Simulation summary

Task: estimate the HSE06 on r2SCAN geometries result for an O atom (bonded to 1 In, 1 Ga and 1 Zn; 2.68 Å from the defect) at an O vacancy holding two H (charge +2; as one H on metal and a hydroxyl; the missing O was bonded to 1 Ga and 2 Zn; nearest metals Ga at 2.1 Å, Zn at 2.2 Å, Zn at 2.5 Å, Zn at 3.3 Å and Ga at 3.9 Å) in low-density a-InGaZnO$_4$ (ρ = 5.53 g/cm³) (remark: such values missed their lab check; a learned potential made the glass).
Answer: electric quadrupole coupling constant C_Q of the O-17 nucleus 4.90 MHz